mBEEF run on SrAg2P4 (I4/mmm), on the lattice of SrPd2P4 finished: density of states within about 0.2 eV of the Fermi energy = 0.333 states/eV per atom